Computed values

With SCAN, we obtain for MgTiFe4 (F-43m) (remark: doubtful: it includes the strain energy of another functional's geometry) a formation energy from the elements of -0.1 eV atom⁻¹.